Simulation summary

a-InGaZnO4 at a low density of 5.53 g/cm³, O atom (neighbours Ga at 1.81 Å (which has 5 O), Zn at 1.92 Å (4 O), Zn at 1.93 Å (4 O); 3.36 Å from the defect) at an O vacancy (charge 0; the missing O was bonded to 2 In and 1 Ga; nearest metals Ga at 1.2 Å, In at 1.8 Å, In at 2.6 Å, Ga at 3.3 Å and Zn at 3.6 Å), smeared by 1 eV, energy axis anchored to the peak position measured for ZnO
functional: r2SCAN with half a core hole
remark: not checked against measurements; a learned potential made the glass
σ_peak of the O K-edge absorption (single peak): 1.30 Mb

amorphous In-Ga-Zn-O (In:Ga:Zn = 3:2:1), O atom (neighbours Ga at 1.90 Å (which has 5 O), Zn at 1.93 Å (4 O), Zn at 1.97 Å (5 O), In at 2.64 Å (5 O); 2.66 Å from the defect) at an O vacancy (charge +2; the missing O was bonded to 2 In, 1 Ga and 1 Zn; nearest metals In at 2.4 Å, In at 2.5 Å, Ga at 2.6 Å, Zn at 2.9 Å and Zn at 3.0 Å), smeared by 1 eV, energy axis anchored to the peak position measured for ZnO
functional: r2SCAN with a full core hole
remark: not checked against measurements; a learned potential made the glass
O K-edge absorption intensity at the top of peak 1 of 3 (as a cross section): 1.38 Mb
O K-edge absorption cross section at the 2nd of 3 peaks: 0.53 Mb
O K-edge XANES intensity at the top of peak 3 of 3 (as a cross section): 0.72 Mb